Computed values

Al2O3 [R-3c, #167], decohesion at a (01-12) layer of scandium atoms substituting for aluminum, corundum-type structure, 2.05 Sc per nm² or 1 per 2 primitive cells of the plane, neutral cell, cut between atomic planes 1.35 Å apart, with O outermost on both sides | r2SCAN+rVV10 on r2SCAN geometries (remark: not checked against measurements; may depend on the slab's thickness) | change in the relaxed work of separation per Sc atom (its segregation energy from the crystal to the new surface, negative if it embrittles): -1.02 eV | relative change in the relaxed work of separation (from the pure crystal's): -7.6 % | relaxed work of separation (both faces together): 4.06 J/m²